First-principles data

CaNiSb (Pnma) was studied in r²SCAN, where its magnitude of the Ni quadrupole coupling constant equals 9.72 MHz, its highest Ni NQR frequency equals 5.14 MHz, its EFG V_zz (Sb) equals 7.53 ×10²¹ V/m², its EFG asymmetry parameter η at the Sb site equals 0.20, its magnitude of the Sb quadrupole coupling constant equals 98.8 MHz and its highest Sb NQR frequency equals 29.4 MHz.
Mg2Zn2Ga7 (C2/m) was studied in r²SCAN, where its magnitude of the Zn quadrupole coupling constant equals 6.07 MHz and its highest Zn NQR frequency equals 1.80 MHz.
CuNiS2 (I-42d) was studied in r²SCAN, where its magnitude of the Ni quadrupole coupling constant equals 1.72 MHz, its highest Ni NQR frequency equals 0.858 MHz, its EFG V_zz (S) equals -2.40 ×10²¹ V/m², its EFG asymmetry parameter η at the S site equals 0.94, its magnitude of the S quadrupole coupling constant equals 4.02 MHz and its highest S NQR frequency equals 2.29 MHz.
Within r²SCAN, TiVCr (Cmcm) is found to have a magnitude of the V quadrupole coupling constant of 0.509 MHz, a highest V NQR frequency of 0.101 MHz, an EFG V_zz (Cr) of -0.84 ×10²¹ V/m², an EFG asymmetry parameter η at the Cr site of 0.38, a magnitude of the Cr quadrupole coupling constant of 3.04 MHz and a highest Cr NQR frequency of 1.55 MHz.
Zr₅In₃Ga (P6₃/mcm) was studied in r²SCAN, where its magnitude of the Ga quadrupole coupling constant equals 16.4 MHz and its highest Ga NQR frequency equals 8.20 MHz.
BaCuSnSb (Cmcm) was studied in r2SCAN+rVV10, where its magnitude of the Cu quadrupole coupling constant equals 5.08 MHz, its highest Cu NQR frequency equals 2.54 MHz, its EFG V_zz (Sn) equals -18.3 ×10²¹ V/m², its EFG asymmetry parameter η at the Sn site equals 0.00, its EFG V_zz (Sb) equals 33.8 ×10²¹ V/m² and its EFG asymmetry parameter η at the Sb site equals 0.96.
Within r²SCAN, CuZn2GeSe4 (I-42m) is found to have a magnitude of the Zn quadrupole coupling constant of 1.30 MHz, a highest Zn NQR frequency of 0.389 MHz, an EFG V_zz (Ge) of -0.91 ×10²¹ V/m², an EFG asymmetry parameter η at the Ge site of 0.00, a magnitude of the Ge quadrupole coupling constant of 4.33 MHz and a highest Ge NQR frequency of 0.721 MHz.
LaMn2GeC (Cmcm) was studied in r²SCAN, where its magnitude of the Mn quadrupole coupling constant equals 49.1 MHz, its highest Mn NQR frequency equals 13.8 MHz, its EFG V_zz (Ge) equals 1.83 ×10²¹ V/m², its EFG asymmetry parameter η at the Ge site equals 0.90, its magnitude of the Ge quadrupole coupling constant equals 8.66 MHz and its highest Ge NQR frequency equals 1.34 MHz.
C₂₄H₂₄CuN₆O₁₄S₂ (P1̄) was studied in r2SCAN+rVV10, where its magnitude of the S quadrupole coupling constant equals 28.6 MHz and its highest S NQR frequency equals 15.9 MHz.
GeICl (Pnma) was studied in r2SCAN+rVV10, where its magnitude of the I quadrupole coupling constant equals 712 MHz, its highest I NQR frequency equals 212 MHz, its EFG V_zz (Cl) equals 12.8 ×10²¹ V/m², its EFG asymmetry parameter η at the Cl site equals 0.13, its magnitude of the Cl quadrupole coupling constant equals 25.3 MHz and its highest Cl NQR frequency equals 12.7 MHz.
NiVTe₂ (Pmna) was studied in r2SCAN+rVV10, where its magnitude of the V quadrupole coupling constant equals 2.97 MHz and its highest V NQR frequency equals 0.629 MHz.
Within r²SCAN, Sc₄GeSe₂S (P2/m) is found to have a magnitude of the S quadrupole coupling constant of 1.18 MHz and a highest S NQR frequency of 0.592 MHz.
BaLa₂In₃ (P4/mmm) was studied in r²SCAN, where its magnitude of the La quadrupole coupling constant equals 23.0 MHz and its highest La NQR frequency equals 4.94 MHz.
Ca₂PtAl₃ (R3̄m) was studied in r²SCAN, where its magnitude of the Al quadrupole coupling constant equals 3.21 MHz and its highest Al NQR frequency equals 0.904 MHz.
Ta2PdPt (Cmmm) was studied in r²SCAN, where its magnitude of the Pd quadrupole coupling constant equals 77.0 MHz and its highest Pd NQR frequency equals 23.0 MHz.
Within r2SCAN+rVV10, RbSnSbI6 (P312) is found to have a magnitude of the I quadrupole coupling constant of 520 MHz and a highest I NQR frequency of 138 MHz.
CuCrZrS₄ (Imma) was studied in r²SCAN, where its magnitude of the Cr quadrupole coupling constant equals 4.48 MHz, its highest Cr NQR frequency equals 2.39 MHz, its EFG V_zz (Zr) equals 1.54 ×10²¹ V/m², its EFG asymmetry parameter η at the Zr site equals 0.45, its magnitude of the Zr quadrupole coupling constant equals 6.55 MHz and its highest Zr NQR frequency equals 1.90 MHz.
ScCoP (Pnma) was studied in r²SCAN, where its magnitude of the Co quadrupole coupling constant equals 44.5 MHz, its highest Co NQR frequency equals 9.40 MHz, its EFG V_zz (P) equals 2.09 ×10²¹ V/m² and its EFG asymmetry parameter η at the P site equals 0.13.
Within r²SCAN, LaRuP (P2₁3) is found to have a magnitude of the Ru quadrupole coupling constant of 120 MHz, a highest Ru NQR frequency of 35.9 MHz, an EFG V_zz (P) of 2.78 ×10²¹ V/m² and an EFG asymmetry parameter η at the P site of 0.00.
Within r²SCAN, Ca₅As₃H (P6₃/mcm) is found to have a magnitude of the H quadrupole coupling constant of 0.0038 MHz and a highest H NQR frequency of 0.0028 MHz.
Sc₄Pd₂ZnIn (R3̄m) was studied in r²SCAN, where its magnitude of the Zn quadrupole coupling constant equals 2.65 MHz, its highest Zn NQR frequency equals 0.795 MHz, its EFG V_zz (In) equals -1.04 ×10²¹ V/m², its EFG asymmetry parameter η at the In site equals 0.00, its magnitude of the In quadrupole coupling constant equals 19.4 MHz and its highest In NQR frequency equals 3.23 MHz.
Within r²SCAN, Sc₂ZrAuN (P4/mmm) is found to have a magnitude of the Zr quadrupole coupling constant of 60.0 MHz, a highest Zr NQR frequency of 18.0 MHz, an EFG V_zz (N) of -0.27 ×10²¹ V/m², an EFG asymmetry parameter η at the N site of 0.00, a magnitude of the N quadrupole coupling constant of 0.131 MHz and a highest N NQR frequency of 0.098 MHz.
Within r²SCAN, La₂Mg₄NiPd (Amm2) is found to have a magnitude of the Pd quadrupole coupling constant of 215 MHz and a highest Pd NQR frequency of 60.7 MHz.
Within r²SCAN, NaLi3(NO3)4 (R32) is found to have a magnitude of the Li quadrupole coupling constant of 0.018 MHz and a highest Li NQR frequency of 0.010 MHz.
Within r²SCAN, Sc₂MgCBi (P4/mmm) is found to have a magnitude of the Mg quadrupole coupling constant of 22.5 MHz, a highest Mg NQR frequency of 6.76 MHz, an EFG V_zz (C) of 1.72 ×10²¹ V/m², an EFG asymmetry parameter η at the C site of 0.00, an EFG V_zz (Bi) of -12.7 ×10²¹ V/m² and an EFG asymmetry parameter η at the Bi site of 0.00.
Within r²SCAN, CaMgMo₂O₈ (I4̄m2) is found to have a magnitude of the Mg quadrupole coupling constant of 7.03 MHz and a highest Mg NQR frequency of 2.11 MHz.
CrSbI₆ (C2) was studied in r2SCAN+U+rVV10, where its magnitude of the Sb quadrupole coupling constant equals 7.06 MHz and its highest Sb NQR frequency equals 1.95 MHz.
Within r2SCAN+rVV10, Cs₂ZnHfS₄ (Fddd) is found to have a magnitude of the Zn quadrupole coupling constant of 7.32 MHz, a highest Zn NQR frequency of 2.20 MHz, an EFG V_zz (Hf) of -8.25 ×10²¹ V/m², an EFG asymmetry parameter η at the Hf site of 0.60, a magnitude of the Hf quadrupole coupling constant of 672 MHz and a highest Hf NQR frequency of 139 MHz.
Within r²SCAN, AgHgRhCl₆ (P3̄1c) is found to have a magnitude of the Cl quadrupole coupling constant of 33.9 MHz and a highest Cl NQR frequency of 19.1 MHz.
Within r2SCAN+U+rVV10, TlWH₂Cl₈ (P1̄) is found to have a magnitude of the H quadrupole coupling constant of 0.142 MHz and a highest H NQR frequency of 0.107 MHz.
Within r²SCAN, LaCu₃Zn₂ (Cmcm) is found to have a magnitude of the Zn quadrupole coupling constant of 5.37 MHz and a highest Zn NQR frequency of 1.44 MHz.
BaNiScSe3 (P-1) was studied in r2SCAN+rVV10, where its magnitude of the Ni quadrupole coupling constant equals 20.7 MHz, its highest Ni NQR frequency equals 10.5 MHz, its EFG V_zz (Sc) equals -1.04 ×10²¹ V/m², its EFG asymmetry parameter η at the Sc site equals 0.55, its magnitude of the Sc quadrupole coupling constant equals 5.54 MHz and its highest Sc NQR frequency equals 1.15 MHz.